Calculated properties

- Ca$_{3}$Na$_{6}$Ge$_{3}$Se$_{2}$Br$_{16}$ (P1, #1), pair in the middle configuration: PET-OMat-S (machine-learned potential) pair interaction energy (negative = attractive) -0.950 eV
- Bi$_{3}$Sb$_{9}$Se$_{10}$Cl$_{2}$Te$_{6}$ (P1, #1), pair in the middle configuration: MACE-MPA-0+D3(BJ) (machine-learned potential) pair interaction energy (negative = attractive) 0.087 eV
- NiZr$_{6}$Si$_{5}$ (Amm2, #38), pair in the middle configuration: r2SCAN (remark: doubtful) pair interaction energy (negative = attractive) 0.508 eV
- Sr3Hf3HO8 (I4), far pair: LDA (remark: doubtful: it includes the strain energy of another functional's geometry) pair interaction energy (negative = attractive) -0.146 eV
- Ir$_{7}$SbSi$_{10}$ (Cm, #8), near configuration: PBEsol (remark: doubtful: the reference from which the result counts may be unsound) pair interaction energy (negative = attractive) -0.526 eV
- Cd$_{2}$Al$_{10}$Ag$_{3}$Au$_{9}$Sr$_{6}$ (P1, #1), pair in the middle configuration: r²SCAN+SOC (remark: doubtful: it includes the strain energy of another functional's geometry) pair interaction energy (negative = attractive) 0.107 eV
- LuIn8As9 (R3m), distant pair: r2SCAN pair interaction energy (negative = attractive) -0.017 eV
- Ga$_{2}$Rh$_{18}$La$_{3}$Si$_{10}$ (C2, #5), pair in the middle configuration: rev-vdW-DF2 (remark: doubtful: it includes the strain energy of another functional's geometry) pair interaction energy (negative = attractive) 0.012 eV
- ScY$_{7}$Si$_{8}$ (C2/m, #12), near configuration: HSE06 (remark: doubtful: it includes the strain energy of another functional's geometry) pair interaction energy (negative = attractive) -0.034 eV
- ReFe$_{9}$Ge$_{8}$ (Cmmm, #65), near configuration: MACE-MPA-0 (machine-learned potential) pair interaction energy (negative = attractive) -0.445 eV
- Pd$_{8}$CdTe$_{6}$ (Pm, #6), pair in the middle configuration: PET-OMat-S (machine-learned potential) pair interaction energy (negative = attractive) -0.003 eV
- Ga$_{25}$In$_{2}$Hf$_{9}$ (C2/m, #12), near configuration: MACE-MPA-0 (machine-learned potential) pair interaction energy (negative = attractive) -0.016 eV